Calculated properties

At the PBEsol level, CdAgNaGeSe4 (space group I-4) (remark: doubtful: the cell and its end members may not have kept one structure) shows a formation energy referenced to the I-4 phases of Na2CdGeSe4 and Ag2CdGeSe4 of -7.542 meV atom⁻¹.